Simulation summary

Compound & Case & Functional & Remark & Energy of the transition state relative to the gas-phase reactant [eV] \\
\hline
the reaction CH3CH2OH* → CH3CH2O* + H* on Ru(0001) precovered with 1.3 dmbd per nm² & 1.59 nm² cell, dmbd: 2,3-dimethylbutadiene & rev-vdW-DF2 & this method missed its lab check on clean surfaces' barriers; any barrier to entering the layer is left out & -0.06 \\
H abstraction from CH₃CH₂I* forming CH₃CHI* and H* on Rh(111) functionalized with 1.9 acac per nm² & 1.57 nm² cell, acac: acetylacetonate & r2SCAN+rVV10//rev-vdW-DF2 & the same calculation in rev-vdW-DF2 missed its lab check on clean surfaces' barriers; any barrier to entering the layer is left out; the slab's lower magnetic state isn't used & -0.61 \\
the reaction Ni(iPr-dad)2* → Ni(iPr-dad)* + iPr-dad* on Ni/Si-terminated NiSi(111) precovered with 1.3 N(CH3)2 per nm² & 1.54 nm² cell, iPr-dad: 1,4-diisopropyl-1,4-diazabutadiene & r2SCAN+rVV10//rev-vdW-DF2 & the same calculation in rev-vdW-DF2 missed its lab check on clean surfaces' barriers; the barrier may be too high, as the path starts above the reactants' lowest state; any barrier to entering the layer is left out; DFT didn't follow the whole path & -1.36 \\
elementary step AlI₃* → AlI₂* + I* on NiAl(110) (Al/Ni termination, CO precoverage 8.5 nm⁻²) & 0.94 nm² cell & RPBE//rev-vdW-DF2 & any barrier to entering the layer is left out & 2.00 \\
the reaction Ti(CH3)Cl3* → Ti(CH3)Cl2* + Cl* on Si-terminated C54-TiSi2(111) precovered with 17.6 Ti per nm² & 1.36 nm² cell & optB88-vdW//rev-vdW-DF2 & the same calculation in rev-vdW-DF2 missed its lab check on clean surfaces' barriers; the program warned about an electronic state & -5.33 \\